* reaction Cu(P(CH3)3)(acac)* → Cu(acac)* + P(CH3)3* on Al-terminated θ-CuAl2(001), acac: acetylacetonate: optB88-vdW//rev-vdW-DF2 (remark: the same calculation in rev-vdW-DF2 missed its lab check; the barrier may be far too high, as the path may not begin at the reactant's lowest pose) apparent activation barrier, referenced to the gas-phase reactant -3.38 eV
* an extra Rh atom in hydrogenated amorphous silicon carbonitride (SiCN:H) with 39% H, charge +2, mean over cells' lowest sites: DFT (r2SCAN) (remark: the glass is a bond-switching model) atoms-in-molecules (AIM) charge on Rh 0.35 e, total spin moment of the cell 1 Bohr magnetons